Calculated properties

Q: What does r2SCAN+rVV10 give for AuPdAg2Br6 (space group P1, #1)?
A: The volume per atom is 26.8 Å3/atom.